Compound	Case	Method	Remark	Initial-state O 1s binding energy relative to the average for oxygen in the defect-free film [eV]	Initial-state chemical shift of the O 1s XPS binding energy from the same atom's defect-free value [eV]
a-InGaZnO4 (cooling rate 270 K/ps)	O atom (bonded to 1 In, 1 Ga and 2 Zn; 2.87 Å from the defect) at interstitial H (charge +1; as a hydroxyl; nearest metals Zn at 2.5 Å, Ga at 2.6 Å, In at 2.6 Å, Zn at 2.9 Å and In at 3.1 Å)	r2SCAN meta-GGA	not checked against measurements; a learned potential made the glass; without the cell's charged background, about 0.2 eV higher per unit of positive charge; with the core hole its sign may differ	-0.07	0.07